Computed values

Calculations on wurtzite aluminium nitride (ε_biax = +3% in the (0001) plane, all other strains zero) with GW (G0W0 from LDA) yield a computed band gap of 5.16 eV. As measured, unstrained AlN (2H, P63mc) has a band gap of 6.2 eV (300 K). Calculations on ordered Mg0.5Zn0.5S [P-4m2] with MACE-MPA-0 (machine-learned potential) yield a bulk modulus of 64 GPa. Calculations on BaNi2Hf2O8 [R-3] with PBE+U yield a largest spin moment on one atom of 2.170 μB. Calculations on PbAsO3 [Fm-3m] with AM05 yield a volume of 12.4 Å³ per atom.